{"compound": "CuHg2AlS4", "space_group": "No. 82", "method": "DFT (PBEsol)", "remark": "doubtful", "c-axis κ_lat at 300 K [W/(m K)]": 1.268}
{"compound": "Bi2Ge2O7", "space_group": "No. 12", "method": "r2SCAN+D3(BJ)-ATM", "average volume per atom [Å³ per atom]": 14.5}
{"compound": "Ba2CuIrGe6", "space_group": "No. 38", "method": "HSE06 hybrid DFT", "average volume per atom [Å³ per atom]": 21.3}
{"compound": "SiHF3", "space_group": "Cmc21", "system": "at 1.5 GPa", "method": "HSE06+D3", "a-axis length [Å]": 5.579, "b-axis length [Å]": 5.827, "lattice parameter c [Å]": 8.032, "crystallographic density Dx [g cm⁻³]": 2.190, "mean NN distance [Å]": 1.526, "smallest first-neighbour distance of hydrogen [Å]": 1.447}
{"compound": "CaPdAl6", "space_group": "No. 123", "system": "biaxially strained by -2.4% in the (001) plane", "method": "HSE06 hybrid DFT", "electronic DOS in a window of about ±0.2 eV centered on the Fermi energy [states/eV per atom]": 0.243, "mean in-plane normal stress in the tension-positive convention [GPa]": -1.801}
{"compound": "KSiO2H", "space_group": "No. 63", "method": "DFT (PBEsol)", "remark": "doubtful", "orientationally averaged effective hole mass (harmonic average) [m₀]": 4.576}
{"compound": "LaNiAgGa", "space_group": "No. 160", "method": "DFT (PBEsol)", "Debye temperature ΘD from the average sound velocity [K]": 230.4}
{"compound": "YFe2Si2", "space_group": "No. 139", "method": "DFT (PBEsol)", "elastic modulus C33 [GPa]": 228.3, "elastic modulus C44 [GPa]": 94.53, "polycrystalline Poisson's ratio ν (Hill average)": 0.263, "longitudinal sound velocity vl (polycrystalline) [km/s]": 6.775, "aggregate shear-wave velocity VS [km/s]": 3.842, "Debye temperature ΘD from the average sound velocity [K]": 521.7}
{"compound": "wurtzite BeO", "space_group": "P63mc", "system": "+2% biaxial strain in the (10-10) plane", "method": "WC", "strain energy [meV per atom]": 7.580, "mean in-plane normal stress in the tension-positive convention [GPa]": 9.169}
{"compound": "Cs2PbZn2Te4", "space_group": "No. 12", "method": "DFT (PBEsol)", "compression modulus [GPa]": 22}
{"compound": "GaAlAsSb", "space_group": "No. 25", "system": "biaxially strained by -0.8% in the (001) plane", "method": "HSE06 hybrid DFT", "calculated direct gap Eg,dir [eV]": 1.024}
{"compound": "SrPtAl2Si", "space_group": "No. 107", "method": "DFT (PBEsol)", "average volume per atom [Å³ per atom]": 19.3}